Relaxed structures from a DFT study of AlI adsorbed on Al-terminated Al3Ta(110) precovered with 17.2 Al per nm²

They can include metastable forms and reference structures, such as a clean host or a free molecule. Learned potentials proposed many of the starting structures, and made any amorphous part.

A slab (Al91ITa18), relaxed in rev-vdW-DF2 with the first 48 atoms held:
110
Lattice="10.8783 0 0 -2.7196 12.8247 0 0 0 27.5" pbc="T T F"
Al 1.36 2.138 6
Al 4.079 2.138 6
Al 6.799 2.138 6
Al 9.518 2.138 6
Al -1.36 6.412 6
Al 1.36 6.412 6
Al 4.079 6.412 6
Al 6.799 6.412 6
Al -1.36 10.687 6
Al 1.36 10.687 6
Al 4.079 10.687 6
Al 6.799 10.687 6
Al 0 0 7.36
Ta 2.72 0 7.36
Al 5.439 0 7.36
Ta 8.159 0 7.36
Ta 0 4.275 7.36
Al 2.72 4.275 7.36
Ta 5.439 4.275 7.36
Al 8.159 4.275 7.36
Al 0 8.55 7.36
Ta 2.72 8.55 7.36
Al 5.439 8.55 7.36
Ta 8.159 8.55 7.36
Al 1.36 2.138 8.72
Al 4.079 2.138 8.72
Al 6.799 2.138 8.72
Al 9.518 2.138 8.72
Al -1.36 6.412 8.72
Al 1.36 6.412 8.72
Al 4.079 6.412 8.72
Al 6.799 6.412 8.72
Al -1.36 10.687 8.72
Al 1.36 10.687 8.72
Al 4.079 10.687 8.72
Al 6.799 10.687 8.72
Ta 0 0 10.079
Al 2.72 0 10.079
Ta 5.439 0 10.079
Al 8.159 0 10.079
Al 0 4.275 10.079
Ta 2.72 4.275 10.079
Al 5.439 4.275 10.079
Ta 8.159 4.275 10.079
Ta 0 8.55 10.079
Al 2.72 8.55 10.079
Ta 5.439 8.55 10.079
Al 8.159 8.55 10.079
Al 1.358 2.137 11.442
Al 4.081 2.137 11.446
Al 9.515 2.138 11.446
Al -1.36 6.412 11.44
Al 1.357 6.413 11.441
Al 4.077 6.406 11.43
Al 6.804 6.405 11.433
Al -1.359 10.688 11.44
Al 1.358 10.687 11.44
Al 4.075 10.694 11.432
Al 6.803 10.695 11.431
Al 6.799 2.138 11.45
Ta 2.719 -0.001 12.741
Ta -0.004 4.275 12.742
Ta 2.721 8.549 12.741
Ta 8.16 8.551 12.734
Ta 5.439 4.286 12.77
Al 5.443 8.549 12.811
Ta 5.438 12.813 12.77
Al 0.004 0.014 12.941
Al 5.433 0.021 12.942
Al 2.712 4.257 12.937
Al 8.163 4.255 12.947
Al 0 8.549 12.941
Al 4.067 6.407 14.141
Al 4.068 10.692 14.143
Al 6.803 10.684 14.149
Al 1.356 2.135 14.178
Al 4.08 2.145 14.192
Al 6.797 2.138 14.204
Al 9.512 2.13 14.191
Al -1.358 6.405 14.166
Al 1.351 6.4 14.176
Al 6.802 6.415 14.151
Al -1.359 10.694 14.172
Al 1.35 10.699 14.17
Al 5.417 8.55 15.471
Al 8.203 8.542 15.543
Al 2.714 0.008 15.566
Al -0.021 4.262 15.567
Al 5.431 4.297 15.618
Al 2.646 8.557 15.556
Al 5.428 12.804 15.619
Al 5.421 0.042 15.896
Al 8.15 4.248 15.914
Al 2.694 4.257 15.877
Al -0.011 8.547 15.874
Al 8.155 12.821 15.892
Al 4.022 6.449 16.926
Al 6.828 6.473 16.949
Al 4.024 10.661 16.924
Al 1.347 2.132 17.006
Al 6.789 2.14 17.014
Al 9.511 2.119 17.008
Al 4.064 2.154 17.011
Al -1.359 6.406 16.98
Al 1.336 6.409 16.992
Al 6.829 10.613 16.951
Al -1.353 10.68 16.991
Al 1.341 10.697 16.982
Al 5.424 8.548 18.167
I 5.013 8.546 20.663

A slab (Al91ITa18), relaxed in rev-vdW-DF2 with the first 48 atoms held:
110
Lattice="10.8783 0 0 -2.7196 12.8247 0 0 0 27.5" pbc="T T F"
Al 1.36 2.138 6
Al 4.079 2.138 6
Al 6.799 2.138 6
Al 9.518 2.138 6
Al -1.36 6.412 6
Al 1.36 6.412 6
Al 4.079 6.412 6
Al 6.799 6.412 6
Al -1.36 10.687 6
Al 1.36 10.687 6
Al 4.079 10.687 6
Al 6.799 10.687 6
Al 0 0 7.36
Ta 2.72 0 7.36
Al 5.439 0 7.36
Ta 8.159 0 7.36
Ta 0 4.275 7.36
Al 2.72 4.275 7.36
Ta 5.439 4.275 7.36
Al 8.159 4.275 7.36
Al 0 8.55 7.36
Ta 2.72 8.55 7.36
Al 5.439 8.55 7.36
Ta 8.159 8.55 7.36
Al 1.36 2.138 8.72
Al 4.079 2.138 8.72
Al 6.799 2.138 8.72
Al 9.518 2.138 8.72
Al -1.36 6.412 8.72
Al 1.36 6.412 8.72
Al 4.079 6.412 8.72
Al 6.799 6.412 8.72
Al -1.36 10.687 8.72
Al 1.36 10.687 8.72
Al 4.079 10.687 8.72
Al 6.799 10.687 8.72
Ta 0 0 10.079
Al 2.72 0 10.079
Ta 5.439 0 10.079
Al 8.159 0 10.079
Al 0 4.275 10.079
Ta 2.72 4.275 10.079
Al 5.439 4.275 10.079
Ta 8.159 4.275 10.079
Ta 0 8.55 10.079
Al 2.72 8.55 10.079
Ta 5.439 8.55 10.079
Al 8.159 8.55 10.079
Al 1.358 2.131 11.432
Al 4.084 2.131 11.433
Al 6.8 2.138 11.441
Al 9.518 2.137 11.441
Al -1.36 6.413 11.441
Al 1.356 6.419 11.433
Al 4.083 6.42 11.431
Al 6.801 6.412 11.441
Al -1.357 10.687 11.447
Al 4.078 10.688 11.447
Al 6.8 10.687 11.443
Al 1.361 10.687 11.452
Ta 8.159 0.001 12.742
Ta 0.001 4.274 12.736
Ta 5.441 4.276 12.736
Ta 8.161 8.55 12.742
Ta 2.722 0.011 12.77
Al 2.721 4.275 12.813
Ta 2.721 8.539 12.77
Al 8.16 4.275 12.941
Al -0.004 8.57 12.946
Al 5.446 8.566 12.941
Al 2.726 12.805 12.946
Al 8.155 12.809 12.941
Al 1.354 2.137 14.147
Al 4.089 2.139 14.148
Al 1.355 6.412 14.148
Al 4.09 6.412 14.147
Al 6.807 2.128 14.169
Al 9.515 2.128 14.175
Al 6.807 6.423 14.175
Al 9.515 6.422 14.169
Al -1.353 10.696 14.194
Al 1.362 10.687 14.206
Al 4.078 10.68 14.194
Al 6.802 10.687 14.179
Al -0.052 4.284 15.548
Al 2.726 4.275 15.473
Al 5.505 4.267 15.547
Al 2.729 0.024 15.621
Al 2.727 8.527 15.621
Al 8.175 8.561 15.568
Al 5.44 12.814 15.568
Al 8.166 4.276 15.868
Al 0.005 8.587 15.901
Al 5.459 8.557 15.884
Al 2.733 12.789 15.903
Al 8.157 12.818 15.884
Al 1.325 2.195 16.939
Al 4.132 2.182 16.938
Al 1.326 6.37 16.936
Al 4.133 6.355 16.941
Al 6.819 2.131 16.98
Al 9.512 2.143 16.991
Al -1.36 6.421 16.98
Al 6.824 6.408 16.991
Al -1.354 10.705 17.01
Al 1.369 10.687 17.016
Al 4.093 10.67 17.01
Al 6.809 10.688 17.007
Al 2.734 4.275 18.169
I 2.696 4.275 20.697

A slab (Al91ITa18), relaxed in rev-vdW-DF2 with the first 48 atoms held:
110
Lattice="10.8783 0 0 -2.7196 12.8247 0 0 0 27.5" pbc="T T F"
Al 1.36 2.138 6
Al 4.079 2.138 6
Al 6.799 2.138 6
Al 9.518 2.138 6
Al -1.36 6.412 6
Al 1.36 6.412 6
Al 4.079 6.412 6
Al 6.799 6.412 6
Al -1.36 10.687 6
Al 1.36 10.687 6
Al 4.079 10.687 6
Al 6.799 10.687 6
Al 0 0 7.36
Ta 2.72 0 7.36
Al 5.439 0 7.36
Ta 8.159 0 7.36
Ta 0 4.275 7.36
Al 2.72 4.275 7.36
Ta 5.439 4.275 7.36
Al 8.159 4.275 7.36
Al 0 8.55 7.36
Ta 2.72 8.55 7.36
Al 5.439 8.55 7.36
Ta 8.159 8.55 7.36
Al 1.36 2.138 8.72
Al 4.079 2.138 8.72
Al 6.799 2.138 8.72
Al 9.518 2.138 8.72
Al -1.36 6.412 8.72
Al 1.36 6.412 8.72
Al 4.079 6.412 8.72
Al 6.799 6.412 8.72
Al -1.36 10.687 8.72
Al 1.36 10.687 8.72
Al 4.079 10.687 8.72
Al 6.799 10.687 8.72
Ta 0 0 10.079
Al 2.72 0 10.079
Ta 5.439 0 10.079
Al 8.159 0 10.079
Al 0 4.275 10.079
Ta 2.72 4.275 10.079
Al 5.439 4.275 10.079
Ta 8.159 4.275 10.079
Ta 0 8.55 10.079
Al 2.72 8.55 10.079
Ta 5.439 8.55 10.079
Al 8.159 8.55 10.079
Al 1.36 2.137 11.442
Al 4.079 2.137 11.439
Al 6.801 2.137 11.439
Al 9.521 2.137 11.444
Al -1.359 6.411 11.44
Al 1.357 6.416 11.438
Al 4.081 6.413 11.442
Al 6.801 6.41 11.43
Al -1.36 10.689 11.441
Al 1.357 10.685 11.437
Al 4.081 10.685 11.444
Al 6.8 10.688 11.43
Ta 5.442 4.274 12.738
Ta 8.157 8.549 12.704
Ta 5.444 12.821 12.738
Ta 0.005 4.281 12.753
Ta 2.715 8.549 12.759
Ta 0.002 12.822 12.754
Al 0.002 0.004 12.944
Al 5.444 0.003 12.929
Al 2.723 4.273 12.927
Al 8.163 4.27 12.943
Al 5.447 8.549 12.93
Al -0.01 8.551 12.945
Al 6.79 6.389 14.144
Al 6.791 10.709 14.14
Al 1.363 2.133 14.173
Al 4.091 2.145 14.171
Al 6.81 2.136 14.167
Al 9.523 2.139 14.177
Al -1.364 6.433 14.185
Al 1.362 6.404 14.155
Al 4.077 6.407 14.186
Al -1.361 10.665 14.19
Al 1.361 10.699 14.153
Al 4.075 10.692 14.188
Al 7.994 8.549 15.392
Al 8.186 0.027 15.569
Al 2.775 0.064 15.566
Al 0.048 4.217 15.574
Al 5.463 4.25 15.56
Al 2.628 8.552 15.581
Al 0.02 0.041 15.846
Al 5.491 0.047 15.837
Al 2.76 4.234 15.844
Al 8.181 4.242 15.84
Al 5.309 8.544 15.875
Al -0.078 8.564 15.98
Al 6.802 6.415 16.95
Al 6.804 10.683 16.941
Al 1.388 2.139 17.001
Al 4.111 2.14 17.006
Al 6.828 2.147 16.998
Al 9.542 2.136 16.997
Al -1.278 6.266 16.976
Al 1.423 6.364 16.951
Al 4.093 6.375 17.001
Al 1.436 10.747 16.953
Al 4.102 10.725 16.997
Al -1.27 10.855 16.984
Al 8.672 8.564 17.95
I 7.723 8.549 20.305
